DFT results

compound; space group; system; method; remark; result
monoclinic HfO2; P21/c; Ni on Hf's site, net spin 2 μB at charge -2 and 1 μB at charge -3; DFT-HSE06; such values missed their lab check; relaxation energy in charge state -2, from the equilibrium geometry of charge state -3 1.61 eV
β-trisilicon tetranitride; -; arsenic dopant on a silicon site, total magnetic moment 1 μB for q = -2 and 0 μB for q = -3; DD-r2SCAN; "it has rearranged away from the named sites; one charge is never the lowest (negative U); such values missed their lab check"; "relaxation energy in charge state -2, from the equilibrium geometry of charge state -3 1.23 eV; Huang–Rhys factor for lattice relaxation after the charge-state change -3 → -2, evaluated in charge state -2 31; ħω_eff, charge state q = -2, along the -2/-3 configuration coordinate 35 meV; relaxation energy in charge state -3, from the equilibrium geometry of charge state -2 1.17 eV; Huang–Rhys factor for lattice relaxation after the charge-state change -2 → -3, evaluated in charge state -3 29; ħω_eff, charge state q = -3, along the -2/-3 configuration coordinate 35 meV"
α-quartz SiO2; P3221; interstitial F next to interstitial H, net spin 1 μB at charge -1 and 0 μB at charge -2; DD-r2SCAN; "one charge is never the lowest (negative U); the pair isn't bound at some charges; such values missed their lab check"; "relaxation energy in charge state -1, from the equilibrium geometry of charge state -2 2.29 eV; Huang–Rhys factor for lattice relaxation after the charge-state change -2 → -1, evaluated in charge state -1 73; ħω_eff, charge state q = -1, along the -1/-2 configuration coordinate 28 meV; relaxation energy in charge state -2, from the equilibrium geometry of charge state -1 2.69 eV; Huang–Rhys factor for lattice relaxation after the charge-state change -1 → -2, evaluated in charge state -2 48; ħω_eff, charge state q = -2, along the -1/-2 configuration coordinate 52 meV"
diamond cubic elemental silicon; Fd-3m, cubic; complex formed by carbon on a lattice site and zinc on a lattice site, total magnetic moment 2 μB for q = 0 and 1 μB for q = -1; DFT-HSE06; "the spin is unsure; such values missed their lab check"; "relaxation energy in charge state 0, from the equilibrium geometry of charge state -1 0.14 eV; Huang–Rhys factor for lattice relaxation after the charge-state change -1 → 0, evaluated in charge state 0 6.1; ħω_eff, charge state q = 0, along the 0/-1 configuration coordinate 23 meV; relaxation energy in charge state -1, from the equilibrium geometry of charge state 0 0.16 eV; Huang–Rhys factor for lattice relaxation after the charge-state change 0 → -1, evaluated in charge state -1 6.3; ħω_eff, charge state q = -1, along the 0/-1 configuration coordinate 26 meV"
monoclinic InGaZnO4 (indium gallium zinc oxide); P2/m, monoclinic; complex formed by a lithium dopant on a zinc site and the hydrogen interstitial, ordered-cation model, N↑ − N↓ equivalent to 1 μB at q = +1 and 0 μB at q = 0; DFT-HSE06; "from an extrapolated curve; such values missed their lab check"; "relaxation energy in charge state +1, from the equilibrium geometry of charge state 0 0.85 eV; Huang–Rhys factor for lattice relaxation after the charge-state change 0 → +1, evaluated in charge state +1 25"